According to SCAN, Al4AsSb3 (I-42m) (-2.4% biaxial strain in the (001) plane) has a directional harmonic mean hole mass ⟨1/mh*⟩⁻¹ of 0.207 mₑ, a strain energy of 9.932 meV atom⁻¹ and an average in-plane normal stress (+ tensile, − compressive) of -2.447 GPa.
According to PBEsol, AlHf2TaO8 (I-4) (remark: doubtful) has a directional harmonic mean hole mass ⟨1/mh*⟩⁻¹ of 1.799 mₑ.